Calculations on CoMn7 in Fm-3m with PBEsol+SOC (remark: doubtful) yield a DOS within ~0.2 eV of E_F of 1.435 states/eV per atom and a maximum atom-resolved spin moment of 0.002 Bohr magnetons.

With LDA, we obtain for W2IrRh in Pmm2 a DOS within ~0.2 eV of E_F of 0.654 states/eV per atom and an average electron speed at the Fermi level of 5.573 10⁵ m/s.

Calculations on V2Pt3Zn in P4/mmm (+1.5% uniaxial strain along [001], other dimensions held) with PBEsol yield a DOS within ~0.2 eV of E_F of 0.606 states/eV per atom, a strain energy of 3.329 meV/atom and a longitudinal stress in uniaxial tension (+) or compression (−) of 5.123 GPa.

With PBEsol, we obtain for La3CoSb in Pm-3m a DOS within ~0.2 eV of E_F of 0.815 states/eV per atom, a VRH shear modulus G of 22.69 GPa, a Hill-averaged Young's modulus of 60.00 GPa, an isotropic Poisson ratio (VRH) of 0.322, a polycrystalline longitudinal sound velocity of 3.499 km s⁻¹ and a polycrystalline transverse sound velocity of 1.792 km s⁻¹.

With SCAN, we obtain for Cu2Al3 in P-3m1 (on the lattice of Ru2Al3) a DOS within ~0.2 eV of E_F of 0.266 states/eV per atom.

Calculations on ZnIr2Sn2 in P-3m1 (on the lattice of MgIr2Sn2) with MS0 yield a DOS within ~0.2 eV of E_F of 0.440 states/eV per atom.

With WC, we obtain for ZrRuAuZn in Pmmm a DOS within ~0.2 eV of E_F of 0.548 states/eV per atom and an average electron speed at the Fermi level of 4.222 10⁵ m/s.

Calculations on SrAg3Ga in I4mm with optB86b-vdW yield a DOS within ~0.2 eV of E_F of 0.473 states/eV per atom.

Calculations on YPt in Pm-3m with PBEsol yield a DOS within ~0.2 eV of E_F of 0.533 states/eV per atom, an average electron speed at the Fermi level of 8.214 10⁵ m/s, a Drude ħω_p (rms average over x, y and z) of 6.953 eV and a product of resistivity and electron mean free path, averaged over directions of 8.705 10⁻¹⁶ Ω m².

With PBEsol, we obtain for TaWMo3 in I4mm a DOS within ~0.2 eV of E_F of 0.387 states/eV per atom, a VRH shear modulus G of 130.6 GPa, a Hill-averaged Young's modulus of 338.4 GPa, an elastic stiffness coefficient c11 of 495.6 GPa, an elastic stiffness coefficient c12 of 169.2 GPa and an elastic stiffness coefficient c13 of 167.2 GPa.

Calculations on Au2AgZn in P4/mmm (at 4 GPa) with r2SCAN yield a DOS within ~0.2 eV of E_F of 0.255 states/eV per atom and an average electron speed at the Fermi level of 12.43 10⁵ m/s.

With PBEsol, we obtain for VHfCN in I41md a DOS within ~0.2 eV of E_F of 0.549 states/eV per atom, a VRH shear modulus G of 171.1 GPa, a Hill-averaged Young's modulus of 424.4 GPa, an elastic stiffness coefficient c11 of 602.0 GPa, an elastic stiffness coefficient c12 of 122.5 GPa and an elastic stiffness coefficient c13 of 125.8 GPa.

Calculations on ordered Zr2Ge0.5Si0.5 in I422 (-1.5% biaxial strain in the (100) plane) with MS-B86bl yield a DOS within ~0.2 eV of E_F of 0.465 states/eV per atom, a strain energy of 7.503 meV/atom and a mean in-plane stress σ_∥ (positive = tensile) of -4.067 GPa.

Calculations on WTa in Fd-3m with LDA yield a DOS within ~0.2 eV of E_F of 0.661 states/eV per atom.

With r2SCAN, we obtain for CaHfSb2 in R3m (on the lattice of CaTiSb2) a DOS within ~0.2 eV of E_F of 0.231 states/eV per atom and an average electron speed at the Fermi level of 6.054 10⁵ m/s.

Calculations on Nb5Cr in Cmmm (-1.2% biaxial strain in the (010) plane) with PBEsol yield a DOS within ~0.2 eV of E_F of 1.302 states/eV per atom, a strain energy of 1.878 meV/atom and a mean in-plane stress σ_∥ (positive = tensile) of -1.521 GPa.

With HSE06, we obtain for NbTiGe in I4/mmm a DOS within ~0.2 eV of E_F of 0.426 states/eV per atom.

With LDA, we obtain for hcp Cd in P63/mmc (remark: doubtful: the k-mesh, or the interpolation on it, may be too coarse) a DOS within ~0.2 eV of E_F of 0.205 states/eV per atom and an average electron speed at the Fermi level of 14.40 10⁵ m/s.

With optB88-vdW, we obtain for InAl3N3Sb in Pm a DOS within ~0.2 eV of E_F of 0.202 states/eV per atom.

With LDA, we obtain for Lu2NO in R-3m a DOS within ~0.2 eV of E_F of 0.219 states/eV per atom and an average electron speed at the Fermi level of 8.745 10⁵ m/s.

With TASK, we obtain for ScRuCo2C in P4/mmm (+1% biaxial strain in the (001) plane) a DOS within ~0.2 eV of E_F of 0.380 states/eV per atom, an electron spin polarization in an energy window around E_F of -16.61 % and a maximum atom-resolved spin moment of 1.108 Bohr magnetons.

With vdW-DF3-opt2, we obtain for SrMg2PtZn in I4mm a DOS within ~0.2 eV of E_F of 0.486 states/eV per atom.

Calculations on Zr2NbN in P63/mmc with PBEsol yield a DOS within ~0.2 eV of E_F of 0.926 states/eV per atom.

Calculations on Zr2RuSi2 in Immm with mBEEF yield a DOS within ~0.2 eV of E_F of 0.537 states/eV per atom.

With HISS, we obtain for TiAgAl6 in P4/mmm a DOS within ~0.2 eV of E_F of 0.441 states/eV per atom.

With WC, we obtain for Pt2Cu2Al in I4/mmm a DOS within ~0.2 eV of E_F of 0.217 states/eV per atom.

With HSE06, we obtain for Mg2Au3Zn3 in Amm2 (on the lattice of Mg2Ir3Zn3) a DOS within ~0.2 eV of E_F of 0.191 states/eV per atom.

With PBEsol, we obtain for Hf2Ti2O in P-3m1 a DOS within ~0.2 eV of E_F of 0.841 states/eV per atom, a VRH shear modulus G of 58.35 GPa, a Hill-averaged Young's modulus of 153.8 GPa, an elastic stiffness coefficient c11 of 205.3 GPa, an elastic stiffness coefficient c12 of 116.3 GPa and an elastic stiffness coefficient c13 of 97.33 GPa.

With r2SCAN+SOC, we obtain for CoPdCu2N in P4/mmm (-1.5% biaxial strain in the (001) plane) (remark: doubtful) a DOS within ~0.2 eV of E_F of 0.664 states/eV per atom.

Calculations on Hf2InGa in P4/mmm with MS2 yield a DOS within ~0.2 eV of E_F of 0.650 states/eV per atom.

With PBEsol, we obtain for PtSe in R3m (+3% biaxial strain in the (0001) plane, other dimensions held) a DOS within ~0.2 eV of E_F of 0.504 states/eV per atom, a strain energy of 29.04 meV/atom and a mean in-plane stress σ_∥ (positive = tensile) of 7.531 GPa.

Calculations on Ba2SnNbO6 in Fm-3m with LDA (VWN) yield a DOS within ~0.2 eV of E_F of 0.186 states/eV per atom.